rev-vdW-DF2 run on pristine (100) facet of Cu, ordered monolayer of the phosphonic acid C11H23O3P (R-PO(OH)2 → RPO3H* + ½ H2, R = undec-10-enyl), surface density 4.51 molecules per nm², 2 in each cell finished: total number of gauche linkages in the tails = 0 per cell, average number of molecule–surface bonds = 2.5 per molecule, mean d(O_mol–Cu_surf) = 2.06 Å
r2SCAN-D4/SMD//B3LYP-D4 run on aqueous-phase oxidation of the Si-Si bond of SiH(OSiH3)2-SiH3 (Si native-oxide cluster model) by H2O2 + HCl, 3 explicit H2O added, c(etchant) = 1 mol/L, etchant parts already associated, alternative path other than the lowest, multistep oxidation (remark: this method missed its lab check) finished: effective activation Gibbs energy at 25 °C (maximum rise above the lowest preceding minimum, reactants included) = 74.3 kJ mol⁻¹
harmonic transition-state theory on optB88-vdW//rev-vdW-DF2 run on elementary step CH3NH2* + * → CH2NH2* + H* on Ni2Al3(10-11) with Al termination (remark: the same calculation in rev-vdW-DF2 missed its lab check on barriers) finished: log10 of the forward rate constant in s⁻¹ at 200 °C = -1.2, log10 of the forward rate constant in s⁻¹ at 300 °C = 1.1, log10 of the forward rate constant in s⁻¹ at 400 °C = 2.7, 300 °C reverse rate constant per site at unit coverages, log10(k/s⁻¹) = -4.0, log10 of the reactive sticking probability at 300 °C = -4.5
RPBE on r2SCAN geometries run on TaN (P-62m), V migration by the vacancy mechanism, on Ta's site, paired with a vacancy of Ta (remark: not checked against measurements; activation energies built on it missed their lab check) finished: activation energy for migration within the (001) plane = 3.76 eV, upper bound on the migration barrier for three-dimensional diffusion = 4.56 eV, peak energy of the highest impurity–vacancy exchange step, measured from the most strongly bound impurity–vacancy pair = 2.50 eV
RPBE//r2SCAN+rVV10 run on NH2/NH-terminated β-Si3N4(0001) (6.0 and 6.0 nm⁻², respectively), reaction N-H* + ZrCp(NMe2)3 → N-Zr(NMe2)3* + CpH (first ligand exchange), cell area 1.50 nm² (remark: not checked against measurements) finished: reactant adsorption energy (negative if bound) = 0.45 eV, ΔE from infinitely separated reactants to infinitely separated products = 1.25 eV, overall reaction energy at the most favourable site found (isolated reactants → isolated products) = 1.19 eV, energy of the adsorbed products relative to the separated reactants, prior to desorption = 1.98 eV, desorption energy of the gas-phase product = -0.73 eV
r2SCAN ΔSCF on r2SCAN+rVV10 geometries run on pristine molybdenum (110) substrate, surface Mo atom (bonded to 10 Mo, and to 3 C and Co of the adsorbate; 0.5 Å above the adsorbate-free surface's top heavy atom) beside intact adsorbed dicobalt hexacarbonyl tert-butylacetylene, 0.65 nm⁻² coverage (remark: its lab check passed, but had no case like this; partly dissociated, with a bond stretched by over 18%) finished: Mo 3d5/2 core-level binding energy (CLBE, Fermi-level reference, aligned to one measured peak) = 227.95 eV, Mo 3d5/2 relative binding energy (substrate line set to zero) = 0.06 eV, initial-state contribution to the Mo 3d5/2 core-level shift relative to the substrate peak = 0.11 eV, Mo 3d5/2 final-state shift vs. the substrate line = -0.05 eV
HSE06-D3(BJ)//r2SCAN+rVV10 run on YF3(010), reaction Y(Me2amd)2* + F* + H(Me2amd)(g) → Y(Me2amd)3* + HF(g) (Me2amd = N,N'-dimethylacetamidinate) at a top Y atom (originally bonded to 8 F), 1.66 nm² supercell (remark: not checked against measurements; a state may be metastable) finished: reaction energy ΔE for taking up the ligand = 2.23 eV
DFT-r2SCAN run on cadmium selenide (CdSe) (F-43m), (100) slab, Se atom 0.28 Å below the topmost atom on the Cd-terminated side of a relaxed 18.4 Å thick (1×1) slab, other side Se-terminated, cleaved between planes 1.53 Å apart (remark: may depend on the slab's thickness) finished: z − z_bulk (z along the outward surface normal) = 0.33 Å, lateral atomic relaxation from the bulk-truncated position = 0.05 Å, q_Bader = -0.79 e, d_min(Se-Cd) = 2.743 Å, on-site magnetic moment m = 0.00 μ_B
PBEsol ΔSCF on r2SCAN+rVV10 geometries run on pristine tungsten (110) substrate, C atom (bonded to H, 2 C and Hf, and to W of the surface) of intact adsorbed HfCp(NMe2)3, 0.88 nm⁻² coverage (remark: not checked against measurements; partly dissociated, with a bond stretched by over 18%) finished: core-level C 1s binding-energy shift (relative to C bonded to H, 2 C and Hf in gaseous HfCp(NMe2)3, after adding the adsorbate-free surface's work function) = -0.95 eV
G0W0@ωB97X-D3(BJ)//ωB97X-D3(BJ) run on gaseous GeMe3(CH2tBu), name: trimethyl(neopentyl)germane finished: binding energy of occupied level 7, counted from the highest, with levels of like energy grouped = 14.0 eV, binding energy of occupied level 8, counted from the highest, with levels of like energy grouped = 14.3 eV, binding energy of occupied level 9, counted from the highest, with levels of like energy grouped = 14.9 eV, binding energy of occupied level 10, counted from the highest, with levels of like energy grouped = 15.4 eV, binding energy of occupied level 11, counted from the highest, with levels of like energy grouped = 16.0 eV, binding energy of occupied level 12, counted from the highest, with levels of like energy grouped = 17.8 eV
r2SCAN + defect scattering theory run on Al2Ti (Cmmm), (N_i–V_Al) defect complex, vacancy on the 2d Al site, in a hole beside the vacant site, with the a axis shorter than b (remark: not checked against measurements) finished: average residual resistivity per at.% over crystal directions, dilute limit = 18.4 μΩ cm per at.%, a-axis residual resistivity per atomic percent in the dilute limit = 11.3 μΩ cm per at.%, b-axis residual resistivity per atomic percent in the dilute limit = 18.3 μΩ cm per at.%, c-axis residual resistivity per atomic percent in the dilute limit = 25.8 μΩ cm per at.%
DFT-r2SCAN run on amorphous phase of In-Ga-Zn-O with 5:1:3 cation stoichiometry, Ga atom (bonded to 4 O; 3.75 Å from the defect) at interstitial H (charge -1; as a hydroxyl; nearest metals Zn at 2.6 Å, Zn at 2.6 Å, In at 2.6 Å, In at 2.6 Å and Ga at 2.7 Å) (remark: not checked against measurements; a learned potential made the glass; metals trap two of the electrons, and in HSE06 such forms are almost never as stable as charge +1; includes a lasting rearrangement of the glass; without the cell's charged background, about 0.2 eV higher per unit of positive charge; with the core hole its sign may differ) finished: Ga 1s binding energy shift in the initial-state approximation, relative to the Ga mean in the pristine film = 0.31 eV, initial-state chemical shift of the Ga 1s XPS binding energy from the same atom's defect-free value = 0.10 eV
DFT-r2SCAN run on amorphous phase of In-Ga-Zn-O with 1:3:6 cation stoichiometry, Ga atom (bonded to 5 O; to 4 O without the defect; 3.80 Å from the defect) at interstitial H (charge -1; as H on metal; nearest metals Zn at 1.6 Å, Zn at 1.7 Å, Zn at 2.9 Å, Zn at 3.1 Å and Zn at 3.2 Å) (remark: such values missed their lab check; a learned potential made the glass; usually not the lowest form at this charge; includes a lasting rearrangement of the glass) finished: C_Q (e²qQ/h) of ⁷¹Ga = 15.6 MHz, electric field gradient asymmetry parameter = 0.49
DFT-r2SCAN run on zinc-blende gallium phosphide, (Si_Ga–V_Ga) defect complex, minimum-energy configuration at every charge state (remark: the spin is unsure; not checked against measurements) finished: trap level E_t − E_v (0/-1) = 0.40 eV, pressure derivative of the (0/-1) level position above the valence-band maximum = -13 meV/GPa, d[E_C − ε(0/-1)]/dP = -6 meV/GPa
rev-vdW-DF2 run on Si(100)-(2×1), with one H on each dimer atom, band of the bend of CH bonded to two C and Hf (mixed with the C-C stretch of CH bonded to two C and Hf; the highest in wavenumber of 6 such; one mode per cell) at the reacting site after the step Si-H* + Hf(MeCp)2Me(OMe) → Si-Hf(MeCp)2(OMe)* + CH4, 1.2 nm² cell (remark: the product may have lower forms) finished: harmonic wavenumber = 1396 cm⁻¹
LAK on r2SCAN geometries run on amorphous indium gallium oxide with an atomic In:Ga ratio of 1:2, O atom (bonded to 3 Ga; 2.84 Å from the defect) at an O vacancy holding two H (charge 0; as two H on metals; the missing O was bonded to 3 Ga; nearest metals Ga at 1.9 Å, Ga at 2.3 Å, Ga at 2.4 Å, Ga at 2.9 Å and Ga at 3.0 Å) (remark: such values missed their lab check; a learned potential made the glass) finished: ¹⁷O quadrupole coupling C_Q (eQV_zz/h) = 6.05 MHz
PBEsol ΔSCF on r2SCAN+rVV10 geometries run on Al2O3(0001) (α phase, clean surface), surface O atom (bonded to 3 Al, and to Ta of the adsorbate; 0.2 Å above the adsorbate-free surface's top heavy atom) beside intact adsorbed Ta(NtBu)(NEt2)3, 0.73 nm⁻² coverage (remark: its lab check passed, but had no case like this; partly dissociated, with a bond stretched by over 18%) finished: O 1s core ionization energy (relative to the vacuum level of the surface with no adsorbate, calibrated using one experimental peak) = 535.82 eV, O 1s relative binding energy (substrate line set to zero) = 0.35 eV
r2SCAN on r2SCAN+rVV10 geometries run on bare wurtzite ZnO(10-10), surface Zn atom (bonded to H and 2 O; 0.3 Å above the adsorbate-free surface's top heavy atom) beside reacted Si2H6 (split into H4Si2 (on O and Zn) and 2 × H (on Zn)), coverage 0.75 per nm² (remark: other products may be lower) finished: atoms-in-molecules (AIM) charge on Zn in the ground state = 1.02 e, Bader atomic charge q(Zn) in the core-hole final state, hole charge counted = 1.62 e
rev-vdW-DF2 run on clean rutile SnO2 (110) surface, ordered monolayer of the carboxylic acid C12H24O2 (R-COOH → RCOO* + H*, R = undecyl, H* on a surface anion), surface density 2.33 molecules per nm², 1 in each cell (remark: not checked against measurements; sensitive to the slab's thickness) finished: reaction energy per molecule relative to the uncoated surface and gas-phase molecules (negative = favorable) = -3.29 eV, monolayer formation energy per unit area from the uncoated surface and the gas (negative if favourable) = -7.7 eV/nm²
r2SCAN with semicore states run on amorphous indium gallium oxide with an atomic In:Ga ratio of 3:1, In atom (bonded to 6 O at 2.10 to 2.46 Å), defect-free quenched configuration #5 (remark: such values missed their lab check, which had only other elements; a learned potential made the glass; the sign means little, as η is near 1) finished: C_Q (e²qQ/h) of ¹¹⁵In = -211 MHz
HSE06 ΔSCF on r2SCAN+rVV10 geometries run on amorphous InGaZnO4 with 6.9 OH per nm², C atom (in C5H14NOSn; bonded to 3 H and C; one of 2 alike) of the adsorbed product of the step O-Sn(iPr)(NMe2)2* + H2O → O-Sn(iPr)(NMe2)(OH)* + HNMe2 (earlier: Sn(iPr)(NMe2)3 binds at O-H and loses NMe2 as HNMe2), coverage 0.86 per nm² (remark: its lab check passed, but had no case like this; one small patch, and a learned potential made the glass; the surface is metastable, as it has a lower form; the product may have lower forms) finished: C 1s core ionization energy (relative to the vacuum level of the surface with no adsorbate, calibrated using one experimental peak) = 290.00 eV
ωB97X-D3(BJ) run on gas-phase reaction Ru(chd)(CO)2 + HOSiH2OSiH2OH → RuH(OSiH2OSiH2OH)(chd)(CO)2, second reactant: a molecular model of a pair of neighbouring silanols; surface modeled: silica; chd: 1,3-cyclohexadiene (remark: the new group bends back onto the metal, which a surface may not allow) finished: reaction zero-point energy change ΔE_ZPE = 2.7 kJ mol⁻¹
PBE0-D3(BJ)/SMD//B3LYP-D4 run on HF-containing peracetic acid (aq) oxidation of the Si-Ge bond of SiH(GeH3)(OH)-GeH3 (SiGe cluster model), multi-step oxidation pathway, 3 extra explicit waters, 1 mol L⁻¹ pre-associated etchant (remark: this method missed its lab check; the change with temperature is unreliable; ωB97M-V's barriers for Ge and SiGe are far above those from measured etch rates) finished: decadic logarithm of the Eyring–Polanyi rate per bond in s⁻¹ at 80 °C with the pre-formed etchant complex at 1 mol dm⁻³ = 0.9
DFT-r2SCAN run on niobium phosphide (NbP) (I4_1md), free-standing 0.66 nm thick (112) film, 6 atomic planes, asymmetric terminations, Nb-terminated upper surface with an ordered array of 3.4 N adatoms per nm², 300 K, current parallel to [1-10] (remark: not checked against measurements; magnetic here, unlike the bulk, perhaps spuriously; functionals differ widely on its moments) finished: Sharvin conductance per unit width with E_F shifted by -0.2 eV = 1.34 G₀/nm, Sharvin conductance per unit width with E_F shifted by -0.1 eV = 1.67 G₀/nm, Sharvin conductance per unit width with E_F shifted by +0.1 eV = 2.58 G₀/nm, Sharvin conductance per unit width with E_F shifted by +0.2 eV = 3.12 G₀/nm
r2SCAN+rVV10 run on cubic (zinc-blende) ZnS(110) with H2S adsorbed two-thirds molecularly and one-third dissociatively as SH and H, at one molecule per surface Zn site, band of the scissor of SH2 bonded to Zn (3 modes per cell) at the reacting site before the step S-H* + HfCl4 → S-HfCl3* + HCl, 1.2 nm² surface cell finished: lowest harmonic normal-mode frequency within the band = 1156 cm⁻¹, maximum harmonic wavenumber among the band's modes = 1177 cm⁻¹
harmonic transition-state theory on RPBE//rev-vdW-DF2 run on reaction Rh(C2H4)2(acac)* → Rh(CH3C(O)CHC(CH2)O)(C2H4)2* + H* on Rh(111) precovered with 15.9 Zn per nm², 1.57 nm² cell, acac: acetylacetonate (remark: may be too fast, as any rise to the separated fragments isn't counted) finished: log10 of the reactive sticking probability at 300 °C = -30.6
r2SCAN with HSE06 band edges run on InAl3As4 (P-43m), Li_In, ordered alloy, at the chemical-potential limit that minimizes the defect formation energy, μ_Li = -1.14 eV and μ_In = -0.76 eV referenced to the elements (remark: not converged with the cell's size; not checked against measurements) finished: defect formation energy ΔH_D,q (q = -1, E_F = E_V) = 2.61 eV
HSE06 ΔSCF on r2SCAN+rVV10 geometries run on clean (110)-oriented In0.5Ga0.5As surface, C atom (bonded to 3 F and C; one of 2 alike) of intact adsorbed hexafluoroacetylacetone (enol), 0.69 nm⁻² coverage (remark: not checked against measurements; the alloy is an ordered stand-in; less sure, as electrons probably drifted into a level that the hole pulls down) finished: core-level C 1s binding-energy shift relative to C bonded to 3 F and C in gaseous Hhfac, a mean over 2 such atoms = -2.29 eV
CCSD(T)//ωB97X-D3(BJ) run on gas-phase ion-pair formation e⁻ + SiMe2(NHtBu) → SiMe(NHtBu)⁺ + CH3⁻ + e⁻ (remark: not checked against measurements) finished: thermodynamic threshold energy at 0 K = 9.47 eV
r2SCAN + T-matrix and Boltzmann transport run on hexagonal indium nitride, C_N, uncharged, spin moment 1 μ_B per defect, 1e20 defects per cm³ (remark: this method missed its lab check; leaves out scattering by the defect's spin or reorientation; rough, as its electronic state depends on the k-points; sensitive to a small gap between the defect's levels) finished: mean phonon-defect scattering rate at 0.5 THz (force-constant perturbation only) = 0.13 ns⁻¹, mean phonon-defect scattering rate at 1 THz (force-constant perturbation only) = 2.3 ns⁻¹, mean phonon-defect scattering rate at 1.5 THz (force-constant perturbation only) = 16 ns⁻¹, mean phonon-defect scattering rate at 2 THz (force-constant perturbation only) = 50 ns⁻¹, mean phonon-defect scattering rate at 3 THz (force-constant perturbation only) = 25 ns⁻¹, mean phonon-defect scattering rate at 4 THz (force-constant perturbation only) = 19 ns⁻¹
r2SCAN with semicore states run on amorphous indium zinc oxide with an atomic In:Zn ratio of 1:3, Zn atom (bonded to 4 O at 1.91 to 2.03 Å), defect-free quenched configuration #7 (remark: such values missed their lab check; a learned potential made the glass) finished: ⁶⁷Zn quadrupole coupling C_Q (eQV_zz/h) = -15.4 MHz
DFT-HSE06 run on wurtzite gallium nitride, (B_Ga–Mn_Ga) defect complex, charge +1, spin 3/2, about C1 symmetry, nucleus: Ga with 4 N at 1.93 to 2.01 Å, 3.24 Å from the atom with the most spin (remark: the isotropic part lacks core polarization) finished: A_iso(⁶⁹Ga) = 21.6 MHz, anisotropic part (A∥ − a_iso)/2 of the ⁶⁹Ga hyperfine interaction = 1.50 MHz